Computed values

- Ni₂TaAl (Fm3̄m, #225), r2SCAN structure: r2SCAN+SOC + Boltzmann transport with a constant relaxation time (remark: the same calculation in r2SCAN missed its lab check on Hall coefficients for a constant mean free path; the lattice has imaginary phonons at 295 K in one or more functionals) ordinary R_H at 295 K (low-field limit, negative if electron-like) 1.31 ×10⁻¹⁰ m³/C
- YPdIn (P-62m), r2SCAN structure: PBEsol + Boltzmann transport with a constant mean free path (remark: the same calculation in r2SCAN missed its lab check; may not be converged; so anisotropic that a polycrystal's value can lie far from the mean) weak-field ordinary Hall coefficient at 295 K with the magnetic field along the a axis 1.38 ×10⁻¹⁰ m³/C, 295 K low-field ordinary Hall coefficient (B along c, electrons negative, holes positive) 6.77 ×10⁻¹⁰ m³/C, ordinary Hall coefficient R_0 in the weak-field limit at 295 K, averaged over directions (negative for electron-like carriers) 3.18 ×10⁻¹⁰ m³/C